compound  symmetry  functional  remark  magnetic moment [μB/atom]
Ba2Zr3RuF20  P1, triclinic  r²SCAN  the magnetic order is undecided  0.08
Pt<sub>2</sub>HfSi  Cmcm  r²SCAN  -  0.00